Simulation summary

Within PBE, RuNi3Si2 (P-3m1) is found to have a density of 7.985 g/cm³, a mean distance to the nearest neighbour of 2.373 Å, a lattice constant a of 3.930 Å, a lattice constant c of 5.183 Å and a mean distance from the Ru site to its 14 nearest neighbours of 2.633 Å.

trigonal ReMoS3Se (#156) was studied in PBE+D3(BJ), where its density equals 7.118 g/cm³, its mean distance to the nearest neighbour equals 2.417 Å, its lattice constant a equals 3.204 Å, its lattice constant c equals 12.00 Å and its mean distance from the Re site to its 6 nearest neighbours equals 2.391 Å.

monoclinic InGa2AlAs4 (#6) was studied in PBE, where its density equals 4.806 g/cm³, its mean distance to the nearest neighbour equals 2.506 Å, its lattice constant a equals 7.170 Å, its lattice constant b equals 4.137 Å, its lattice constant c equals 7.176 Å and its β of the conventional cell equals 109.4 °.

Within rev-vdW-DF2, trigonal CrSbCl (#156) (remark: not the ground state) is found to have a density of 5.004 g/cm³, a mean distance to the nearest neighbour of 2.571 Å, a lattice constant a of 3.427 Å, a lattice constant c of 6.826 Å and a mean distance from the Sb site to its 3 nearest neighbours of 2.815 Å.

cubic zirconium nitride was studied in PBEsol, where its density equals 7.397 g/cm³ and its lattice constant a equals 4.555 Å. As measured, ZrN (Fm-3m) has a density of 7.3 g/cm³ (rocksalt, X-ray density) and a = 4.61 Å (rock salt).

Within PBE, orthorhombic ReTeMoO9 (#38) is found to have a density of 4.842 g/cm³, a mean distance to the nearest neighbour of 1.829 Å, a lattice constant a of 3.788 Å, a lattice constant b of 5.558 Å, a lattice constant c of 18.04 Å and a mean distance from the Re site to its 4 nearest neighbours of 1.824 Å.

monoclinic TaZrS4 (#10) was studied in PBE+D3(BJ), where its density equals 5.581 g/cm³, its mean distance to the nearest neighbour equals 2.484 Å, its lattice constant a equals 5.731 Å, its lattice constant b equals 3.453 Å, its lattice constant c equals 6.020 Å and its β of the conventional cell equals 90.23 °.

tetragonal La2FeAlO6 (#123) was studied in PBEsol, where its density equals 6.982 g/cm³, its mean distance to the nearest neighbour equals 2.042 Å, its lattice constant a equals 3.775 Å, its lattice constant c equals 7.620 Å and its mean distance from the Fe site to its 6 nearest neighbours equals 1.901 Å.